Simulation summary

Task: estimate the r²SCAN+U shifted to the HSE06 gap result for ULi₂F₅ (space group Pmmn, #59).
Answer: index of refraction along a at a wavelength of 589 nm 1.63, refractive index for 589 nm light polarised parallel to the b-axis 1.56 and refractive index along the c axis at 589 nm 1.55